dehydrated amorphous SiO2 with strained, exposed Si sites and 1.4 free OH/nm², N atom (bonded to 2 C and Zr, and to Si of the surface) of intact adsorbed Zr(NEtMe)4, coverage 0.69 per nm²; r2SCAN on r2SCAN+rVV10 geometries (remark: one small patch, and a learned potential made the glass; the surface is metastable, as it has a lower form; at best metastable, as a reacted form is lower); ground-state Bader charge of N -1.46 e; Bader charge on N in the core-hole state, including the charge of the hole -1.30 e; Bader electron gain ΔN of the adsorbate in response to core ionization (overestimates the transferred charge) 0.15
the aqueous equilibrium [Pb(C2H7NO)(H2O)3]²⁺ + C2H7NO ⇌ [Pb(C2H7NO)2(H2O)2]²⁺ + H2O, ligand, in any protonation state: ethanolamine; ωB97M-V/SMD//B3LYP-D4 with 12 explicit outer waters (remark: this method missed its lab check; the method's mean absolute error on like measurements is 2.5 log units; a structure keeps a stray imaginary mode); log10 of the complex formation constant at 25 °C 2.9; standard reaction Gibbs energy at 25 °C -16.7 kJ/mol
CH3OH(a) → CH3O(a) + H(a) on the Ru(0001) surface with a preadsorbed oxygen density of 5.9 atoms/nm², 1.02 nm² cell; harmonic transition-state theory on r2SCAN+rVV10//rev-vdW-DF2 (remark: the same calculation in rev-vdW-DF2 missed its lab check on clean surfaces' barriers; any barrier to entering the layer is left out); log10 of the reactive sticking probability at 300 °C, assuming no blocking by the layer -1.6
pristine (111) facet of Ni, ordered monolayer of the amine C12H27N (R-NH2 → RNH2*, R = dodecyl), 4.81 molecules per nm², 1 per cell; rev-vdW-DF2 (remark: this kind of calculation missed its lab check; such changes were mostly too negative); WF shift vs. uncoated substrate -3.15 eV
CHNC(CH3)NC(a) → CH3C(N)NC(a) + CH(a), RuAl(110), Al/Ru termination; harmonic transition-state theory on rev-vdW-DF2 (remark: this method missed its lab check on barriers); log10 of the rate constant of the forward reaction in s⁻¹ at 200 °C 1.7; log10 of the rate constant of the forward reaction in s⁻¹ at 300 °C 3.8; log10 of the rate constant of the forward reaction in s⁻¹ at 400 °C 5.2; log10(k_rev/s⁻¹) at 300 °C, per site at unit coverages 0.3
CH3OH adsorbed on Rh(211) with an Cl precoverage of 5.6 nm⁻², 1.07 nm² cell; r2SCAN+rVV10//rev-vdW-DF2 (remark: the same calculation in rev-vdW-DF2 missed its lab check on clean surfaces; the slab's lower magnetic state isn't used); E_ads (negative if bound) -0.94 eV; E_ads − E_ads(clean surface), positive if weaker 0.04 eV
titanium (P6_3/mmc), diffusion of interstitial He, in the fastest direction, along [001], under 1 bar of He, as if the solution stayed dilute and no compound formed; RPBE + harmonic transition-state theory on rescaled r2SCAN geometries and vibrations (remark: not checked against measurements); base-10 logarithm of the permeability in atoms per meter per second at 100 °C -27.7; base-10 logarithm of the permeability in atoms per meter per second at 400 °C -7.6; base-10 logarithm of the permeability in atoms per meter per second at 800 °C 1.7
gaseous Ni(dmamp), name: (1-dimethylamino-2-methyl-2-propoxo)nickel; binary-encounter-Bethe (BEB) theory on G0W0 levels//ωB97X-D3(BJ) (remark: not checked against measurements); total electron ionization (EI) cross-section maximum 26.9 Å²; electron energy E_max at peak ionization cross section 82 eV
amorphous InGaZnO4, Ga atom (bonded to 4 O; 3.42 Å from the defect) at an O vacancy with one H 2.7 Å away (charge -1; as H on metal; the missing O was bonded to 1 In and 3 Zn; the metals nearest to the vacant site are In at 1.4 Å, Zn at 2.2 Å, Zn at 2.4 Å, Zn at 3.0 Å and In at 3.2 Å); r2SCAN (remark: not checked against measurements; a learned potential made the glass; metals trap two of the electrons, and in HSE06 such forms are almost never as stable as charge +1; includes a lasting rearrangement of the glass; without the cell's charged background, about 0.2 eV higher per unit of positive charge; with the core hole its sign may differ); initial-state Ga 1s core-level shift (CLS) from the mean Ga binding energy in the defect-free film -0.09 eV; Ga 1s binding energy shift without final-state effects, relative to the same atom in the absence of the defect 0.14 eV
pristine GaAs(110), O atom (in OH; bonded to H, and to Ga of the surface) of the adsorbed product of the step H2O → OH* + H* (H2O dissociates at a bond to H), coverage 0.74 per nm²; HSE06 ΔSCF on r2SCAN+rVV10 geometries (remark: not checked against measurements; the product may have lower forms); O 1s core-level shift with respect to O bound to 2 H atoms in gaseous H2O -4.84 eV
hydroxylated m-ZrO2(-111) surface at a bridging OH coverage of 4.5 nm⁻², band of the Zr-O stretch of O bonded to Mo and three Zr (mixed with the Mo-O stretch of O bonded to Mo and three Zr; Zr-O stretch of O bonded to Mo and Zr; one mode per cell) at the reacting site after the step O-H* + MoO2Cl2 → O-MoO2Cl* + HCl, 1.3 nm² cell; r2SCAN+rVV10 (remark: the product may have lower forms; less sure, as it couples to atoms that were held); contribution of the assigned motion to the band 37 %
hydroxylated α-Al2O3(0001) with a bridging OH density of 15.3 nm⁻², band of the O-H stretch of hydrogen-bonded OH bonded to two Al (one mode per cell) at the reacting site before the step O-H* + Si(nPr)Cl3 → O-Si(nPr)Cl2* + HCl, 1.4 nm² cell; rev-vdW-DF2; avg. bond length (stretching bonds) 0.986 Å
carbon (Fd-3m), substitutional Pd impurity, charge -2, spin 1, about C3v symmetry, nucleus: Pd with 12 C at 1.88 to 2.56 Å, part of the defect and with the most spin; HSE06; integrated spin magnetization in the atom's Voronoi volume 0.645 electrons; N_s↑ − N_s↓ in the atom's PAW sphere -0.003 electrons; p-orbital spin population in the atom's PAW sphere 0.117 electrons; d-orbital spin population in the atom's PAW sphere 0.454 electrons; atomic f spin population ρ_f (PAW sphere) 0.002 electrons
thermal ALD of copper on Cu(111) with [CuCl]3 as the precursor and (CH3)2NNH2 as the co-reactant, doses: 10 Pa for 2 s then 100 Pa for 10 s, with 5 s purges; a mean-field microkinetic model on optB88-vdW//rev-vdW-DF2 (worse than guessing on published processes) (remark: this model missed its lab check; growth may be false or begin too cold, as the functionals may put it too far downhill; no growth of Cu); net Cu atom uptake per ALD cycle at 100 °C 0.00 atoms/nm²; net Cu atom uptake per ALD cycle at 200 °C 0.014 atoms/nm²
substitutional defect Si_Se in an unsupported 1T-HfSe2 sheet one monolayer thick; HSE06 (remark: such sites, shapes and spins missed their lab check); total magnetic moment (spin only) in charge state -2 0.0 Bohr magnetons; d(Si–Hf) to the nearest neighbour at q = -2 2.55 Å; Si Bader charge, charge state -2 -1.18 e
4H-carborundum (P6_3mc), Mg-F pair (Mg_Si–F_i), in its lowest form at each charge; DD-r2SCAN (remark: not checked against measurements); lowest eigenvalue of the elastic dipole tensor in charge state -1, with the Fermi level at the VBM (positive for lattice expansion) 17.9 eV; middle of the three eigenvalues of the elastic dipole P, charge state q = -1, Fermi level pinned at the VBM, P > 0 for expansion 18.3 eV; maximum eigenvalue of the elastic dipole tensor P_ij for q = -1 and E_F = E_VBM (positive = expansive) 33.9 eV
pristine (110) facet of Ta, ordered monolayer of the carboxylic acid C13H23F3O2 (R-COOH → RCOO* + ½ H2, R = 12,12,12-trifluorododecyl), 3.72 molecules per nm², 2 per cell; optB88-vdW on rev-vdW-DF2 geometries (remark: this kind of calculation missed its lab check; such changes were mostly too negative; noisy by about 0.05 eV; a carboxylate has bent over, and binds through its carbon too); WF shift vs. uncoated substrate -0.22 eV
HfB2 (P6/mmm), dissolved Re, rich limits set by the pure elements or spontaneous vacancies, ignoring other compounds; optB86b-vdW on r2SCAN geometries (remark: not checked against measurements; may not be converged with the cell's size; this route is in doubt); equilibrium activation energy for diffusion by the interstitial mechanism, relative to its most stable site (Hf-rich limit) 10.68 eV; equilibrium activation energy for diffusion by the interstitial mechanism, relative to its most stable site (B-rich limit) 13.80 eV
gallium mononitride, In-Li pair (In_Ga–Li_Ga), charge -1, spin 1/2, about Cs symmetry, nucleus: N with 2 Ga at 1.88 Å, 1 Li at 1.95 Å and 1 In at 2.08 Å, 3.24 Å from the atom with the most spin; HSE06; nitrogen-14 hyperfine interaction tensor eigenvalue closest to zero 2.53 MHz; ¹⁴N A-tensor eigenvalue of intermediate magnitude 2.54 MHz; largest-magnitude principal component of the nitrogen-14 hyperfine interaction 9.75 MHz; core polarisation term of the ¹⁴N isotropic HFCC -2.30 MHz
interstitial F in a TaN(001)/a-SiO2/TaN(001) stack with an excess of 4.0 O per nm², 1.7 Å from the electrode's outer plane at interface 1, 8.0×10¹³ per cm²; HSE06 (remark: one site in one model; not checked against measurements); formation energy with the electron reservoir at the electrode Fermi level and F2 molecules as the atomic reservoir -4.07 eV
second intermediate in the aqueous cleavage of the Si-H bond of SiH2(OH)-H by F⁻, 3 further explicit waters, etchant at 1 mol/L, associative path; at this point: with the bond broken and a new group on the center; B3LYP-D4/C-PCM; Si–H(leaving group) distance 4.849 Å; Si–F distance to the incoming group 1.630 Å; ∠(new bond, bond to LG) 69 °
dangling bond on a silicon atom with two Si and one O nearest neighbors, in the vicinity of the HfSiO4/Si(001) interface, 0.7 Å into the Si from interface 1, the upper (001) face of Si against HfSiO4, total charge 0, reaction: Si• + HF → Si-F + H; RPBE (remark: one path at one site in one model; not checked against measurements); reaction energy referenced to isolated reactants, with the products fully separated 0.27 eV
hydroxylated (010) face of beta-Ga2O3 bearing 5.8 terminal and 5.8 bridging OH groups per square nanometer, O atom (in C2H6GaO3; bonded to O and C) of the adsorbed product of the step O-GaMe2* + O3 → O-GaMe(OOOMe)* (earlier: GaMe3 binds at O-H and loses Me as CH4), coverage 0.73 per nm²; r2SCAN ΔSCF on r2SCAN+rVV10 geometries (remark: not checked against measurements; the product may have lower forms; less sure, as electrons probably drifted into a level that the hole pulls down); O 1s binding energy shift relative to O bonded to O in gas-phase O3 -2.93 eV; final-state contribution ΔE_final to the O 1s BE shift from O bonded to a neighboring O in gaseous O3 -1.95 eV
unsaturated bond on a Ge atom bonded to three other Ge atoms, close to the interface of GeO2 on Ge(001), 1.5 Å into the Ge from interface 2, total charge 0, reaction: Ge• + H2O → Ge-OH + H; LC-ωPBE (remark: one path at one site in one model; the end is hardly a minimum; not checked against measurements); reaction energy, ΔE 1.42 eV
YAl3N4 (Cm), Rh on Y's site, an ordered alloy; HSE06; Rh–N nearest-neighbour bond length for charge -1 2.11 Å; rhodium displacement from the lattice site in the -1 charge state 0.16 Å; Rh–N nearest-neighbour bond length for charge -2 2.08 Å; rhodium displacement from the lattice site in the -2 charge state 0.38 Å
amorphous In2O3, O atom (of a hydroxyl; neighbours In at 2.15 Å (which has 5 O), In at 2.17 Å (5 O), In at 2.52 Å (6 O); H at 0.989 Å; 0.99 Å from the defect) at an O vacancy holding two H (charge +2; as one H on metal and a hydroxyl; the missing O was bonded to 4 In; nearest metals In at 2.0 Å, In at 2.3 Å, In at 2.4 Å, In at 2.9 Å and In at 4.0 Å); HSE06 on r2SCAN geometries (remark: such values missed their lab check; a learned potential made the glass; the sign means little, as η is near 1); ¹⁷O NMR quadrupolar coupling parameter C_Q 4.75 MHz; electric field gradient asymmetry parameter 0.73
Cu_6 cluster on Si(100)-(2×1) with Cl on both dimer atoms, one apiece, unreacted with the surface; HSE06+D3(BJ)//r2SCAN+rVV10 (remark: the same calculation in r2SCAN+rVV10 missed its lab check; an atom lies within the surface; a larger cell may hold a lower, longer shape; rests on an intact structure that is metastable against reacting with the surface; the flat form isn't level); energy of the heaped or upright form relative to the flat-lying form -0.34 eV
elementary step Hf(NH3)F2* → Hf(NH2)F2* + H* at the Hf/N-terminated (100) surface of HfN; RPBE//rev-vdW-DF2 (remark: the barrier may be too low, as DFT didn't follow the whole path); activation energy from the adsorbed reactant 0.63 eV
first intermediate in solution-phase (aqueous) Si-N bond cleavage of Si(OH)F2-NHSiH3, a Si₃N₄ cluster model, by H3PO4 together with H3O⁺, 3 further explicit waters, etchant at 1 mol/L, its parts already together, associative path; at this point: adduct; ωB97M-V/SMD//B3LYP-D4; Wiberg bond index of the Si–N bond to the leaving group 0.75; central Si atomic charge (IAO) 1.93 e; IAO-derived partial atomic charge on the N being displaced -1.18 e
amorphous InGaZnO_x (In/Ga/Zn molar ratio 2/3/1), Zn atom (neighbours O at 1.90, 1.92, 2.01 and 2.08 Å; nearest metal Ga at 3.01 Å; 2.35 Å from the defect) at an O vacancy (charge +2; the missing O was bonded to 2 In, 1 Ga and 1 Zn; nearest metals In at 2.3 Å, Zn at 2.3 Å, In at 2.9 Å, Ga at 2.9 Å and Ga at 3.4 Å); r2SCAN (remark: such values missed their lab check; a learned potential made the glass); C_Q(⁶⁷Zn) 26.7 MHz; electric field gradient asymmetry parameter 0.82
zircon-type hafnium(IV) silicate, Ti at the Hf position, charge -2, spin 1, about Cs symmetry, nucleus: O with 1 Si at 1.59 Å, 1 Hf at 2.00 Å and 1 Ti at 2.71 Å, 2.71 Å from the atom with the most spin; PBEsol on HSE06 geometries; Fermi contact hyperfine coupling a_iso of ¹⁷O -17.4 MHz; electron–nuclear dipolar coupling constant T for ¹⁷O (A∥ = A_iso + 2T) -1.23 MHz; ¹⁷O nuclear quadrupole coupling e²Qq/h -3.26 MHz; integrated spin magnetization in the atom's Voronoi volume 0.030 electrons
HfO2 (amorphous, 6.7 surface OH per nm²), surface O atom (bonded to 2 Hf, and to Hf of the adsorbate; 2.0 Å below the adsorbate-free surface's top heavy atom) beside the adsorbed product of the step O-H* + O-HfCl3* → (O)2HfCl2* + HCl (earlier: HfCl4 binds at O-H and loses Cl as HCl), coverage 0.84 per nm²; r2SCAN ΔSCF on r2SCAN+rVV10 geometries (remark: its lab check passed, but had no case like this; one small patch, and a learned potential made the glass; the product may have lower forms); O 1s BE (vs. E_vac of the adsorbate-free surface, one-point calibration to experiment) 534.49 eV; ΔE_B(O 1s) relative to the substrate line 0.14 eV; initial-state contribution to the substrate-referenced oxygen 1s binding-energy shift -0.02 eV; final-state term of ΔE_B(O 1s) relative to the substrate peak 0.16 eV